amorphous SiO2 with 4.1 OH per nm², loss peak (mostly the O-H stretch of hydrogen-bonded OH bonded to Si; the lower in wavenumber of 2 such) in the infrared difference spectrum (after less before, reacting groups only, field normal to the surface, 20 cm-1 line width) of the step O-H* + O-Hf(OH)3* → (O)2Hf(OH)2* + H2O (earlier: HfCl4 binds at O-H and loses Cl as HCl, then H2O replaces the grafted group's Cl with OH, releasing HCl (three times)), 1.5 nm² cell by r²SCAN+rVV10 (remark: not checked against measurements; one small patch, and a learned potential made the glass; the product may have lower forms) → loss of infrared intensity per cell, expressed as that of a single line of equal height 520 km/mol